When tetragonal BaCaCuBiO5 [P4mm, tetragonal] is calculated with r2SCAN+D3(BJ)-ATM (remark: doubtful), the near-Fermi-level density of states (DOS, window half-width ≈ 0.4 eV) is 0.197 states/eV per atom. When Bi substituting for Sn (site 1 of 2) in ZrSnS4 [P1] (1 in 4) is calculated with rVV10, the substitution energy is 0.76 eV.